DFT results

With r2SCANh, we obtain for a neutral Zn vacancy in Zn2OH(OH) (Pmn21) a change in total cell magnetization due to one vacancy of 0.00 μ_B.

With r²SCAN, we obtain for a neutral O vacancy in AgPaO3 (R-3c) a change in total cell magnetization due to one vacancy of 0.00 μ_B.

With r2SCAN+rVV10, we obtain for a neutral O vacancy in Li3VO4 (Pmn21) a change in total cell magnetization due to one vacancy of 0.00 μ_B.

Calculations on a neutral K vacancy (V_K) in monoclinic K28H26O (Cm, No. 8) with r2SCAN+rVV10 (remark: unsure) yield a change in total cell magnetization due to one vacancy of 0.00 μ_B.

With r²SCAN, we obtain for a neutral W vacancy (V_W) in monoclinic WNbY5O12 (C2, No. 5) a change in total cell magnetization due to one vacancy of 0.00 μ_B.

Calculations on a neutral O vacancy (V_O) in rhombohedral Sc4Sr3O9 (R3, No. 146) with r²SCAN yield a change in total cell magnetization due to one vacancy of 0.00 μ_B.

Calculations on a neutral O vacancy in MnScTiO4 (Imma) with r²SCAN yield a change in total cell magnetization due to one vacancy of 0.00 μ_B.

With r²SCAN, we obtain for a neutral O vacancy (V_O) in cubic Ta4Cu3O12 (Im-3, No. 204) a change in total cell magnetization due to one vacancy of -2 μ_B.

With r²SCAN, we obtain for a neutral O vacancy (V_O) in orthorhombic GaGd3O6 (Cmc21, No. 36) a change in total cell magnetization due to one vacancy of 0.00 μ_B.

With r²SCAN, we obtain for a neutral C vacancy (Vac_C) in trigonal VNbC (P3m1, No. 156) a change in total cell magnetization due to one vacancy of 0.00 μ_B.

With r²SCAN, we obtain for a neutral C vacancy (Vac_C) in hexagonal GaVTiC (P63mc, No. 186) a change in total cell magnetization due to one vacancy of 3.09 μ_B.

With r²SCAN, we obtain for a neutral Se vacancy (V_Se) in rhombohedral Cd2Sr2P2Se (R-3m, No. 166) a change in total cell magnetization due to one vacancy of 0.00 μ_B.

With r²SCAN, we obtain for a neutral O vacancy (V_O) in wolframite-type MoNiO4 (P2/c, No. 13) a change in total cell magnetization due to one vacancy of 0.06 μ_B.

Calculations on a neutral Cu vacancy (V_Cu) in orthorhombic NbCuCs2Te4 (Fddd, No. 70) with r2SCAN+rVV10 yield a change in total cell magnetization due to one vacancy of 0.00 μ_B.

Calculations on a neutral Mo vacancy in Mo7(PO4)6 (P-1) with r2SCAN+U yield a change in total cell magnetization due to one vacancy of 4 μ_B.

With r²SCAN, we obtain for a neutral N vacancy (V_N) in triclinic TiZr30CrO15N33 (P1, No. 1) a change in total cell magnetization due to one vacancy of 3 μ_B.

With r2SCAN+U, we obtain for a neutral Mo vacancy in Mo3(P2O7)2 (P-1) a change in total cell magnetization due to one vacancy of 2 μ_B.

With r2SCAN+rVV10, we obtain for a neutral Se vacancy (V_Se) in orthorhombic CdY2Se4 (Pnma, No. 62) a change in total cell magnetization due to one vacancy of 0.00 μ_B.

Calculations on a neutral O vacancy (V_O) in cubic Ti4Cu3YO12 (Im-3, No. 204) with r²SCAN yield a change in total cell magnetization due to one vacancy of -2 μ_B.

With r²SCAN, we obtain for a neutral O vacancy (V_O) in cubic Ta4Ir4Sr4Ba3KO24 (P-43m, No. 215) a change in total cell magnetization due to one vacancy of 1.12 μ_B.

With r²SCAN, we obtain for a neutral V vacancy in Gd2VO2Se2 (R-3m) a change in total cell magnetization due to one vacancy of 2.39 μ_B.

Calculations on a neutral V vacancy in VSiO3 (C2/c) with r2SCAN+U yield a change in total cell magnetization due to one vacancy of 1 μ_B.

Calculations on a neutral Zn vacancy in Rb2CdZnH2Te2 (P21/m) with r2SCAN+rVV10 yield a change in total cell magnetization due to one vacancy of 0.00 μ_B.

Calculations on a neutral Ca vacancy (V_Ca) in trigonal Zn3AgCa2As4 (P-3m1, No. 164) with r²SCAN yield a change in total cell magnetization due to one vacancy of 0.00 μ_B.

With r2SCAN+rVV10, we obtain for a neutral Te vacancy (V_Te) in rhombohedral CdMgSr2As2Te (R3m, No. 160) a change in total cell magnetization due to one vacancy of 0.00 μ_B.

Calculations on a neutral Zn vacancy (V_Zn) in tetragonal BeZnS2 (I-42d, No. 122) with r²SCAN yield a change in total cell magnetization due to one vacancy of 1.97 μ_B.

With r2SCANh, we obtain for a neutral O vacancy in InPaO4 (P2/c) a change in total cell magnetization due to one vacancy of 0.00 μ_B.

Calculations on a neutral In vacancy in In2Ti4N3 (R-3m) with LDA yield a change in total cell magnetization due to one vacancy of 0.00 μ_B.

With r²SCAN, we obtain for a neutral N vacancy (V_N) in hexagonal TaAlN2 (P63/mmc, No. 194) a change in total cell magnetization due to one vacancy of 1 μ_B.

With r2SCAN+rVV10, we obtain for a neutral Cd vacancy in CdIn4As4Te (I-4) a change in total cell magnetization due to one vacancy of 0.00 μ_B.

With r²SCAN, we obtain for a neutral N vacancy (V_N) in orthorhombic WGdN3 (Pna21, No. 33) a change in total cell magnetization due to one vacancy of 0.10 μ_B.

With r2SCAN+rVV10, we obtain for a neutral S vacancy (V_S) in trigonal YbSr6Ba2S9 (P-31m, No. 162) a change in total cell magnetization due to one vacancy of 0.25 μ_B.